Computed values

formula & space group & case & functional & off-site displacement of Cl relative to the nearest Cu site of the defect-free lattice [Å] \\
\hline
Cu$_{2}$Al$_{3}$ & #164 & Cl at a vacancy of Cu near Cu on Al's site, in place of one Al atom on the 2d site & r²SCAN & 0.93 \\